The Pt(Ge) defect in zinc-blende Ge0.5Si0.5 [F-43m, cubic] (at the allowed chemical potentials that minimize its formation energy) was studied in r2SCAN with HSE06 band edges, where its defect formation energy of the 0 charge state for E_F at the valence band edge equals 1.55 eV and its defect formation energy of the -1 charge state for E_F at the valence band edge equals 2.31 eV.
The Se(i) defect in ordered CdSe0.25S0.75 [R3m, rhombohedral] (at the allowed chemical potentials that minimize its formation energy) was studied in r2SCAN+rVV10 with HSE06 band edges, where its defect formation energy of the +1 charge state for E_F at the valence band edge equals 1.38 eV.